Calculated properties

NaAg2TlCl6 in R3; PBEsol; volume 24 Å³/atom
Cu₂B₂S₃Se in #5; PET-OMat-S (machine-learned potential); volume 15 Å³/atom
GaAu₂BaGe in #119; PBEsol+D3(BJ); volume 22 Å³/atom
CeNaS₂ in #166; HSE06; volume 25 Å³/atom
Sc₂Rb₂F₄Br₃Cl in #107; r2SCAN; volume 25 Å³/atom
BaCs₂Cl₂Br₂ in #139; PBEsol; volume 45 Å³/atom
TiFePt2 in Fmmm; r2SCAN; volume 14 Å³/atom
In₃Hg₂Na₃Te₈ in #81, at 1.5 GPa; PBEsol; volume 35 Å³/atom
ZnMgO₂ in #123; r²SCAN+rVV10; volume 9 Å³/atom
CrSn4 in Im-3m; HISS; volume 26 Å³/atom
NiIrGe₄ in #123; MS0; volume 16 Å³/atom
Pt₈Re in #139; HSE06; volume 15 Å³/atom
Cd4Zn3S5Te2 in R3m; r²SCAN+rVV10; volume 25 Å³/atom
VBiO5 in C2/c, +0.75% biaxial strain in the (001) plane; LDA; volume 15 Å³/atom
Ir₆RuZr in #123; AM05; volume 15 Å³/atom
CuAgHf₄ in #123; PBEsol; volume 19 Å³/atom